Simulation summary

- hexagonal TaSTe (space group P$\bar{6}$m2): r2SCAN+rVV10 volume 23.1 Å3/atom
- vanadium(IV) sulfide (VS$_{2}$), nanosheet, on the lattice of WS2: DFT-PBE electron affinity χ 5.89 eV
- CrB (space group Cmcm), +2% uniaxial strain along [010], other dimensions held: DFT-PBEsol (remark: without LO-TO splitting) maximum zone-center phonon frequency (no LO-TO splitting) 830 cm^-1
- rhombohedral InGa$_{2}$AlSe$_{6}$ (space group R3): PET-MAD-S 1.6 (machine-learned potential) volume 22.3 Å3/atom